DFT results

DFT-r2SCAN gives a (0001) slab of ordered Ga0.5Al1.5O3 (space group R-3) an adsorption energy of whole H2 in r2SCAN of -0.18 eV. DFT-r2SCAN gives the (100) surface of Hf5Zr5Ga6 (space group Amm2) an adsorption energy of whole H2 in r2SCAN of -0.35 eV. DFT-r2SCAN gives a (112) slab of Co2 Ga4 Mn1 (space group P4/mmm) an adsorption energy of whole H2 in r2SCAN of -0.69 eV. DFT-r2SCAN gives a (10-11) slab of Ba1 Bi2 Mg2 (space group P-3m1) an adsorption energy of whole H2 in r2SCAN of -0.06 eV. DFT-r2SCAN gives a (100) slab of As3 Ba4 (space group I-43d) an adsorption energy of whole H2 in r2SCAN of -0.10 eV. DFT-r2SCAN predicts that a (011) slab of Cs1 Te3 Tm1 Zn1 (space group Cmcm) has an adsorption energy of whole H2 in r2SCAN of -0.20 eV. DFT-r2SCAN predicts that the (111) surface of YNiC2 (space group Amm2) has an adsorption energy of whole H2 in r2SCAN of -0.23 eV. DFT-r2SCAN gives a (110) slab of chalcopyrite MgGeP2 an adsorption energy of whole H2 in r2SCAN of -0.14 eV. DFT-r2SCAN gives a (001) slab of Ba6 Ge1 O2 (space group C2/m) an adsorption energy of whole H2 in r2SCAN of -0.08 eV. DFT-r2SCAN gives a (100) slab of c-TiS2 an adsorption energy of whole H2 in r2SCAN of -0.11 eV. DFT-r2SCAN predicts that a (100) slab of ordered Mg0.5Cd0.5GeAs2 (space group I-4) has an adsorption energy of whole H2 in r2SCAN of -0.07 eV. DFT-r2SCAN predicts that a (20-1) slab of Ga2 O6 Ti7 (space group C2/m) has an adsorption energy of whole H2 in r2SCAN of -0.26 eV. DFT-r2SCAN predicts that a (10-1) slab of Se1 Te5 Y6 (space group C2/m) has an adsorption energy of whole H2 in r2SCAN of -0.17 eV. DFT-r2SCAN predicts that a (111) slab of Ni has an adsorption energy of whole H2 in r2SCAN of -0.23 eV. DFT-r2SCAN predicts that a (010) slab of Cu2 In2 S5 Zn1 (space group Cm) has an adsorption energy of whole H2 in r2SCAN of -0.07 eV. DFT-r2SCAN gives a (310) slab of In1 La5 Se4 (space group I4/m) an adsorption energy of whole H2 in r2SCAN of -0.18 eV. DFT-r2SCAN gives a (112) slab of ordered MgSe0.5S0.5 (space group P-4m2) an adsorption energy of whole H2 in r2SCAN of -0.14 eV. DFT-r2SCAN predicts that a (010) slab of calcium ferrite-type NaV2O4 has an adsorption energy of whole H2 in r2SCAN of -0.10 eV. DFT-r2SCAN predicts that a (112) slab of B2 Co1 W2 (space group Immm) has an adsorption energy of whole H2 in r2SCAN of -0.60 eV. DFT-r2SCAN predicts that a (0001) slab of B2 C6 Ca1 (space group P6/mmm) has an adsorption energy of whole H2 in r2SCAN of -0.22 eV. DFT-r2SCAN gives a (10-14) slab of Cu1 La1 O3 (space group R-3c) an adsorption energy of whole H2 in r2SCAN of -0.09 eV.